DFT results

rev-vdW-DF2 gives Ti(NH2)CpCl2 adsorbed on N/Ti-terminated TiN(100) a minimum adsorbate–surface Ti–N distance of 2.10 Å, a shortest bond from adsorbate Ti to surface Ti of 3.03 Å, a minimum adsorbate–surface Cl–Ti distance of 2.45 Å, a minimum adsorbate–surface N–Ti distance of 2.12 Å, a largest Ti-C bond length inside the adsorbate of 2.44 Å and a longest C–C bond in the adsorbed species of 1.42 Å.